When Mo3CrN4 in C2/m, monoclinic (at 15 GPa) is calculated with PBEsol, the lattice parameter a is 4.787 Å, the b lattice parameter is 2.760 Å, the lattice constant c is 10.90 Å, the crystallographic density D_x is 9.126 g/cm3, the average distance from each atom to its closest neighbor is 2.081 Å and the shortest Mo–neighbor distance in the first coordination shell is 2.127 Å.